Computed values

Compound  Symmetry  System  Functional  Remark  Result  experimental value
B in Si(001) under +2.5% strain exposed to As at Δμ_As = −0.37 eV  -  -  r²SCAN  -  potential at the clearing threshold -0.907 eV; mean surface stress 1.99 N/m; absolute chemical potential offset from the nearest phase boundary 0.49 eV; seg. energy -0.163 eV  -
tetragonal neodymium iron silicide NdFeSi  P4/nmm  -  r²SCAN  4f moments left out  highest magnetic moment on any atom 2.43 μB; magnetisation μ_0M 0.00 T; absolute spin polarisation at the Fermi level 0.0 %; energy gain of the FM state over the most stable alternative spin configuration -125 meV per magnetic atom  saturation moment per atom 0.467 μB (PbFCl type)
rhombohedral Sr2LaCu4 intermetallic  R-3m  -  r²SCAN  -  crystallographic density D_x 5.06 g/cm^3; decomposition energy ΔE_d (compound minus competing phases) 4 meV per atom; cohesive energy per atom 3.42 eV atom⁻¹; total density of states (TDOS) at E_F 0.71 per eV per atom  -
H–Ge2Si3–H film strained by −1.5% at a sheet hole density of 8 × 10¹² cm⁻²  -  -  VASP (PBE, rigid bands)  -  Stark shift ΔE_g 139 meV  -
cubic titanium tungsten carbide Ti3WC4  Pm-3m  -  r²SCAN  -  formation energy per atom -0.8 eV atom⁻¹  -
rhombohedral IrB2 (iridium diboride)  R-3m  -  r2SCAN+rVV10  -  theoretical E_gap 0.0 eV  -
monoclinic F8Ge5O6  C2/m  -  HSE  -  theoretical E_gap 4.7 eV  -
thoreaulite (O6SnTa2)  -  H in an interstitial position  r2SCAN, against HSE06's band edges  -  defect donor level below the conduction band edge 0.64 eV; acceptor level of interstitial hydrogen above the valence-band maximum 2.40 eV; ionization energy of the deepest defect level, measured from the nearer band edge 0.64 eV  -